Computed values

r2SCAN+rVV10 gives the reaction MoOF4 → MoOF3* + F* at a full inhibitor layer of acetic acid (bound by AcOH → C2H3O2* + ½ H2; 5.6 per nm²), less one molecule per cell, on clean (100)-oriented TiN surface (1.78 nm² cell) a qB(reacting Ti, TS) from Bader charge analysis of 2.07 e, a qB(reacting Mo, TS) from Bader charge analysis of 2.50 e and a qB(reacting F, TS) from Bader charge analysis of -0.70 e.